DFT results

Calculations on orthorhombic MgCd2Te3 (space group Cmc21) (ε_[001] = -1.5%, uniaxial) with DSH yield a calculated energy gap of 2.62 eV.

With HSE12s, we obtain for cubic Ca6InGaO2 (space group Fm-3m) a bulk modulus B0 of 54 GPa.